When a 2D form of VPO3 (bilayer, 0° twist, O over deeper-lying O) is calculated with PBE+D3(BJ) (remark: doubtful: the run may have ended in a false, metastable or unconverged electronic or spin state), the work function φ is 4.5 eV.